Computed values

MoFePt2 (I4/mmm) by r2SCAN → optical reflectivity R at 450 nm 58 %, optical reflectivity R at 550 nm 59 %, optical reflectivity R at 633 nm 59 %, optical reflectivity R at 650 nm 59 %
Pd2RhGe (Fmmm) by r2SCAN → optical reflectivity R at 450 nm 57 %, optical reflectivity R at 550 nm 60 %, optical reflectivity R at 633 nm 60 %, optical reflectivity R at 650 nm 60 %
LaAgAuIn (F-43m) by r2SCAN → optical reflectivity R at 450 nm 31 %, optical reflectivity R at 550 nm 62 %, optical reflectivity R at 633 nm 68 %, optical reflectivity R at 650 nm 70 %
gallium niobium sulfide GaNb2S4 (Imm2) by r2SCAN → optical reflectivity R at 450 nm 42 %, optical reflectivity R at 550 nm 37 %, optical reflectivity R at 633 nm 34 %, optical reflectivity R at 650 nm 33 %
scandium platinum silicide Sc2Pt2Si3 (Cmcm) by r2SCAN → optical reflectivity R at 450 nm 46 %, optical reflectivity R at 550 nm 47 %, optical reflectivity R at 633 nm 50 %, optical reflectivity R at 650 nm 50 %
LaRh2GeSb (P4/nmm) by r2SCAN → optical reflectivity R at 450 nm 43 %, optical reflectivity R at 550 nm 40 %, optical reflectivity R at 633 nm 47 %, optical reflectivity R at 650 nm 48 %
Pt-Cu-Au compound PtCu5Au6 (Immm) by r2SCAN → optical reflectivity R at 450 nm 52 %, optical reflectivity R at 550 nm 62 %, optical reflectivity R at 633 nm 66 %, optical reflectivity R at 650 nm 67 %
Sc4Pt3Ga (R-3m) by r2SCAN → optical reflectivity R at 450 nm 28 %, optical reflectivity R at 550 nm 39 %, optical reflectivity R at 633 nm 52 %, optical reflectivity R at 650 nm 55 %
Ni2Pt3Zn (P4/mmm) by r2SCAN → optical reflectivity R at 450 nm 63 %, optical reflectivity R at 550 nm 63 %, optical reflectivity R at 633 nm 61 %, optical reflectivity R at 650 nm 63 %
Ta-Ru-Ir-Zn compound TaRuIrZn (F-43m) by r2SCAN → optical reflectivity R at 450 nm 48 %, optical reflectivity R at 550 nm 54 %, optical reflectivity R at 633 nm 54 %, optical reflectivity R at 650 nm 54 %
francium scandium telluride Fr2ScTe3 (Cmcm) by r2SCAN+rVV10 → optical reflectivity R at 450 nm 21 %, optical reflectivity R at 550 nm 17 %, optical reflectivity R at 633 nm 22 %, optical reflectivity R at 650 nm 23 %
Pd-Ag-Zn compound Pd6AgZn2 (Fmmm) by r2SCAN → optical reflectivity R at 450 nm 53 %, optical reflectivity R at 550 nm 59 %, optical reflectivity R at 633 nm 61 %, optical reflectivity R at 650 nm 62 %
Sc-Zr-Au compound Sc2ZrAu2 (P4/mbm) by r2SCAN → optical reflectivity R at 450 nm 40 %, optical reflectivity R at 550 nm 58 %, optical reflectivity R at 633 nm 60 %, optical reflectivity R at 650 nm 60 %
V-Mn-Ga compound VMn2Ga5 (I4/mmm) by r2SCAN → optical reflectivity R at 450 nm 52 %, optical reflectivity R at 550 nm 57 %, optical reflectivity R at 633 nm 57 %, optical reflectivity R at 650 nm 56 %
La-Ir-Cu compound La3Ir2Cu3 (Cmcm) by r2SCAN → optical reflectivity R at 450 nm 53 %, optical reflectivity R at 550 nm 52 %, optical reflectivity R at 633 nm 53 %, optical reflectivity R at 650 nm 53 %
La-Pt-Zn compound La3Pt2Zn9 (Immm) by r2SCAN → optical reflectivity R at 450 nm 57 %, optical reflectivity R at 550 nm 59 %, optical reflectivity R at 633 nm 61 %, optical reflectivity R at 650 nm 61 %
Ag4Te2S (C2/m) by r2SCAN → optical reflectivity R at 450 nm 36 %, optical reflectivity R at 550 nm 39 %, optical reflectivity R at 633 nm 39 %, optical reflectivity R at 650 nm 38 %
Pt-Zn compound PtZn5 (Cmmm) by r2SCAN → optical reflectivity R at 450 nm 66 %, optical reflectivity R at 550 nm 73 %, optical reflectivity R at 633 nm 69 %, optical reflectivity R at 650 nm 69 %
barium osmium phosphide BaOs2P2 (I4/mmm) by r2SCAN → optical reflectivity R at 450 nm 37 %, optical reflectivity R at 550 nm 34 %, optical reflectivity R at 633 nm 48 %, optical reflectivity R at 650 nm 50 %
In2Se (diindium selenide) (I41/amd) by r2SCAN+rVV10 → optical reflectivity R at 450 nm 56 %, optical reflectivity R at 550 nm 50 %, optical reflectivity R at 633 nm 53 %, optical reflectivity R at 650 nm 53 %
La-Ag compound LaAg (Cmcm) by r2SCAN → optical reflectivity R at 450 nm 44 %, optical reflectivity R at 550 nm 53 %, optical reflectivity R at 633 nm 63 %, optical reflectivity R at 650 nm 64 %
Ca-Ag-Au-Zn compound Ca2AgAu2Zn (Ibam) by r2SCAN → optical reflectivity R at 450 nm 64 %, optical reflectivity R at 550 nm 67 %, optical reflectivity R at 633 nm 67 %, optical reflectivity R at 650 nm 66 %
Ti4GaAsN2 (P-6m2) by r2SCAN → optical reflectivity R at 450 nm 53 %, optical reflectivity R at 550 nm 55 %, optical reflectivity R at 633 nm 53 %, optical reflectivity R at 650 nm 53 %
barium zirconium vanadium sulfide Ba2ZrVS6 (Fm-3m) by r2SCAN → optical reflectivity R at 450 nm 33 %, optical reflectivity R at 550 nm 31 %, optical reflectivity R at 633 nm 29 %, optical reflectivity R at 650 nm 29 %
α-ThSi2-type LaGe2 (I41/amd) by r2SCAN → optical reflectivity R at 450 nm 50 %, optical reflectivity R at 550 nm 56 %, optical reflectivity R at 633 nm 55 %, optical reflectivity R at 650 nm 56 %
Ca-Cu-Sn compound CaCuSn2 (Cmcm) by r2SCAN → optical reflectivity R at 450 nm 50 %, optical reflectivity R at 550 nm 52 %, optical reflectivity R at 633 nm 51 %, optical reflectivity R at 650 nm 52 %
Y-Co-In compound Y2CoIn (P4/mmm) by r2SCAN → optical reflectivity R at 450 nm 51 %, optical reflectivity R at 550 nm 47 %, optical reflectivity R at 633 nm 45 %, optical reflectivity R at 650 nm 46 %
BaAg2AsTe4 (I222) by r2SCAN+rVV10 → optical reflectivity R at 450 nm 33 %, optical reflectivity R at 550 nm 36 %, optical reflectivity R at 633 nm 38 %, optical reflectivity R at 650 nm 37 %
La-Ru-Pt compound La4RuPt (C2/c) by r2SCAN → optical reflectivity R at 450 nm 46 %, optical reflectivity R at 550 nm 46 %, optical reflectivity R at 633 nm 45 %, optical reflectivity R at 650 nm 45 %
Cr-Pt-Sn compound CrPt6Sn (P4/mmm) by r2SCAN → optical reflectivity R at 450 nm 63 %, optical reflectivity R at 550 nm 58 %, optical reflectivity R at 633 nm 61 %, optical reflectivity R at 650 nm 62 %
La-Cu-Al-Sn compound La2Cu4AlSn3 (P-4m2) by r2SCAN → optical reflectivity R at 450 nm 47 %, optical reflectivity R at 550 nm 51 %, optical reflectivity R at 633 nm 50 %, optical reflectivity R at 650 nm 50 %
Sr-Pd-Ag-In compound Sr2PdAgIn4 (Amm2) by r2SCAN → optical reflectivity R at 450 nm 56 %, optical reflectivity R at 550 nm 57 %, optical reflectivity R at 633 nm 54 %, optical reflectivity R at 650 nm 53 %